Simulation summary

Crystal & Symmetry & Case & Theory & Remark & log₁₀ c$_v$ for 50% Br trapping at 100 °C (c$_v$ in vacancies per host atom) & log₁₀ c$_v$ for 50% Br trapping at 400 °C (c$_v$ in vacancies per host atom) & log₁₀ c$_v$ for 50% Br trapping at 800 °C (c$_v$ in vacancies per host atom) \\
\hline
TaN & P-62m & Br trapped at a vacancy of Ta, the lowest of the inequivalent Ta sites & RPBE on rescaled r²SCAN geometries & not checked against measurements; the small cell strains the interstitial, raising its energy; includes the vacancy's move to another kind of site & -61.6 & -34.4 & -21.8 \\
cubic AlIr & Pm$\bar{3}$m & bound Br–vacancy pair, with the vacancy on the Al site, & RPBE on rescaled r²SCAN geometries & not checked against measurements; the real crystal is probably full of vacancies, unlike this ideal one; the small cell strains the interstitial, raising its energy & -68.4 & -37.8 & -23.5 \\